First-principles data

formula & space group & system & theory & remark & result \\
\hline
SrMo2O4(AsO4)2 & P21/c, No. 14 & n-type carriers & HSE06+SOC & - & Seebeck coefficient at 600 K (doping 1e+18 per cm³) -758 μV/K; Seebeck coefficient at 600 K (doping 1e+19 per cm³) -559 μV/K; Seebeck coefficient at 600 K (doping 1e+20 per cm³) -362 μV/K; Seebeck coefficient at 600 K (doping 1e+21 per cm³) -174 μV/K \\
phase III anhydrous sodium sulfate & - & holes & r2SCAN+SOC & - & Seebeck coefficient at 300 K (doping 1e+18 per cm³) 657 μV/K; Seebeck coefficient at 300 K (doping 1e+19 per cm³) 460 μV/K; Seebeck coefficient at 300 K (doping 1e+20 per cm³) 267 μV/K; Seebeck coefficient at 300 K (doping 1e+21 per cm³) 104 μV/K \\
AgMgInF6 & P42nm, No. 102 & n-type carriers & r2SCAN+SOC & - & Seebeck coefficient at 600 K (doping 1e+18 per cm³) -500 μV/K; Seebeck coefficient at 600 K (doping 1e+19 per cm³) -304 μV/K; Seebeck coefficient at 600 K (doping 1e+20 per cm³) -129 μV/K \\
Ba3SnO & Imma, No. 74 & holes & r2SCAN+SOC & The undoped crystal's own electrons and holes change the coefficient by 10 μV/K or more up to 10¹⁹ per cm³ at 300 K, up to 10²⁰ at 600 K and up to 10²⁰ at 900 K, and the second set's often at heavier doping and lower temperature too. Those values hang on the gap, and on giving electrons and holes the same relaxation time. r2SCAN usually makes a gap too narrow. HSE06 gives these bands a gap of 0.02 eV & Seebeck coefficient at 300 K (doping 1e+18 per cm³) 9 μV/K; Seebeck coefficient at 300 K (doping 1e+19 per cm³) 86 μV/K; Seebeck coefficient at 300 K (doping 1e+20 per cm³) 55 μV/K; Seebeck coefficient at 300 K (doping 1e+21 per cm³) 36 μV/K \\
SmOCl & P4/nmm & at 300 K & r2SCAN meta-GGA & - & lattice thermal conductivity within one 100 nm grain (a) 6.3 W/(m K); lattice thermal conductivity within one 100 nm grain (b) 6.3 W/(m K); lattice thermal conductivity within one 100 nm grain (c) 1.4 W/(m K) \\
SVPO & C2/m, No. 12 & n-type carriers & r2SCAN+SOC & The electrons are so heavy that they may hop rather than move in bands, which the calculation assumes & Seebeck coefficient at 900 K (doping 1e+18 per cm³) -816 μV/K; Seebeck coefficient at 900 K (doping 1e+19 per cm³) -617 μV/K; Seebeck coefficient at 900 K (doping 1e+20 per cm³) -418 μV/K; Seebeck coefficient at 900 K (doping 1e+21 per cm³) -217 μV/K \\
YbZn2As2 & P-3m1, No. 164 & n-type carriers & HSE06+SOC & - & highest power factor over relaxation time (300 K) 14 ×10¹⁰ W/(m K² s); highest power factor over relaxation time (600 K) 45 ×10¹⁰ W/(m K² s); highest power factor over relaxation time (900 K) 83 ×10¹⁰ W/(m K² s) \\
InTi4N2S & P-6m2, No. 187 & - & r2SCAN meta-GGA & - & root mean square Fermi speed 0.36 ×10⁶ m/s; coupling weighted logarithmic mean phonon energy 31 meV; coupling weighted root mean square phonon energy 38 meV; lambda times mean square phonon energy 610 meV²; phonon energy below which half of lambda lies 31 meV; highest phonon energy 71 meV \\
NaHF2 & Pnnm & - & r2SCAN meta-GGA & - & rms displacement along one axis at 0 K (Na) 0.068 Å; rms displacement along one axis at 0 K (H) 0.126 Å; rms displacement along one axis at 0 K (F) 0.073 Å \\
arsenopyrite-type RuSbS & - & - & r2SCAN meta-GGA & without LO-TO splitting & top optical phonon 409 cm⁻¹ \\
AuSe2O5 & C2/c, No. 15 & temperature: 300 K & r2SCAN+rVV10 & - & frequency below which heat is carried (50%) 34 cm-1; frequency below which heat is carried (90%) 152 cm-1 \\
TaNSe & R-3m, No. 166 & temperature: 600 K & r2SCAN+rVV10 & - & lattice thermal conductivity 11 W/(m K); isotopically pure lattice thermal conductivity 11 W/(m K); lattice thermal conductivity in 100 nm grains 7.2 W/(m K); lattice thermal diffusivity 4.5 mm²/s; isochoric heat capacity 2.37 MJ/(m³ K); heat capacity weighted anharmonic linewidth percent of frequency 1.5 \\
AgNiF3 & Cmcm, No. 63 & - & r2SCAN+U & - & rms displacement along one axis at 0 K (Ag) 0.045 Å; rms displacement along one axis at 0 K (Ni) 0.041 Å; rms displacement along one axis at 0 K (F) 0.063 Å \\
CaCN2 & R-3m & electrons & r2SCAN+SOC & - & highest power factor over relaxation time (300 K) 7.0 ×10¹⁰ W/(m K² s); highest power factor over relaxation time (600 K) 24 ×10¹⁰ W/(m K² s); highest power factor over relaxation time (900 K) 47 ×10¹⁰ W/(m K² s) \\
iron orthotantalate & P2/c, No. 13 & - & r2SCAN+U & without LO-TO splitting & top optical phonon 822 cm⁻¹ \\
OsGa2 & Fddd & - & r2SCAN meta-GGA & - & electronic permittivity 22.1; ionic permittivity 32.3; refractive index 4.70; birefringence 0.262; reflectance below the gap 0.421; electronic polarisability 8.86 Å³ per formula unit \\